Calculated properties

When a defect pair of a vanadium dopant on a Si site and interstitial F in 4H-silicon carbide (4H polytype, charge -2, spin 1, on the hexagonal site of Si, about Cs symmetry, nucleus: Si with 4 C at 1.81 to 1.91 Å, 3.1 Å from the atom with the most spin, mean of 2 alike) is calculated with r²SCAN on HSE06 geometries, the site spin magnetisation (Voronoi-cell integration) is 0.007 electrons.